crystal	space group	method	result
AgTe2S	Cm	vdW-DF3-opt2	computed bandgap energy 0.00 eV
CuIrPt2	Pmmm, orthorhombic	DFT-PBEsol	bulk modulus B 278 GPa